Crystal; System; Functional; Remark; Ru 3d5/2 core-level binding energy relative to E_F (calibrated against one experimental peak) [eV]; Ru 3d5/2 chemical shift referenced to the substrate's own Ru 3d5/2 line [eV]
bare Ru(0001); "surface Ru atom (bonded to H and 9 Ru; level with the adsorbate-free surface's top heavy atom; one of 2 alike) beside reacted SiH2(NMe2)2 (split into C4H13N2Si (on Ru) and H (on Ru)), coverage 0.99 per nm²"; PBEsol ΔSCF on r²SCAN+rVV10 geometries; "its lab check passed, but had no case like this; other products may be lower"; 279.70; -0.29